Computed values

| formula | system | method | Mo–H distance (bond broken in the reaction) [angstrom] | Mo-H Mayer bond order (bond broken by the reaction) | O-H bond distance (bond that forms during the reaction) [angstrom] | Mayer bond index of the O-H bond that the reaction creates |
|---|---|---|---|---|---|---|
| reactant complex of the gas-phase abstraction MoHCp(CO)3 + OH → MoCp(CO)3 + H2O | multiplicity: doublet | ωB97X-D3(BJ) | 1.70 | 0.73 | 2.77 | 0.00 |